Calculated properties

* α-cristobalite SiO2(101) with 4.9 single silanols per nm², reaction O-ZnCl* + H2O → O-Zn(OH)* + HCl (co-reactant's ligand exchange; following O-H* + ZnCl2 → O-ZnCl* + HCl; the grafted Zn is bonded to one O and one OH of the surface), 1.63 nm² cell: transition-state theory on HSE06-D3(BJ)//r²SCAN+rVV10 (remark: r2SCAN+rVV10 missed its lab check on barriers; the products lie above the transition state) log10 of the rate constant of crossing the barrier in s⁻¹ (from the adsorbed state, 400 °C) 2.1